Computed values

Formula; Space group; System; Functional; Remark; Result; lab value
InYGeSiO7; P1; (001) plane strained biaxially by +2%; PET-OMat-S+D3(BJ) (machine-learned potential); -; volume 13 Å³ per atom; -
wurtzite MgO; P63mc; uniaxial strain ε = +1.6% along [11-20]; LDA; -; mean electronic relative permittivity 3.051; unstrained MgO (Fm-3m): electronic permittivity 2.95 (square of refractive index)
Sn3CSi; R3m; -; PET-MAD-S 1.6 (machine-learned potential); -; lowest optical phonon at the zone centre (negative if imaginary) 21.81 cm⁻¹; -
ZnCd5O6; Cm; -; PBEsol; doubtful; density of states within about 0.4 eV of the Fermi level 0.037 states/eV per atom; -